Computed values

* a-Al2O3 (7.2 OH/nm²), surface O atom (bonded to H and Al, and to C of the adsorbate; 1.4 Å below the adsorbate-free surface's top heavy atom) beside intact adsorbed CH2, coverage 0.90 per nm²: r²SCAN+rVV10 (remark: one small patch, and a learned potential made the glass; the surface is metastable, as it has a lower form; at best metastable, as a reacted form is lower; a bond of the surface opens) O–H bond length 0.96 Å, O–Al bond length 2.19 Å, distance from surface O to the bonded C atom of the adsorbate 1.50 Å
* (101) surface of α-cristobalite SiO2 bearing 2.4 trimethylsiloxy and 2.4 OH groups per square nanometer, surface O atom (bonded to H and Si, and to Hf of the adsorbate; 3.3 Å below the adsorbate-free surface's top heavy atom) beside intact adsorbed HfF4, coverage 0.61 per nm²: r²SCAN+rVV10 (remark: one of several forms of this termination) O–H bond length 0.97 Å, O–Si bond length 1.67 Å, distance from surface O to the bonded Hf atom of the adsorbate 2.31 Å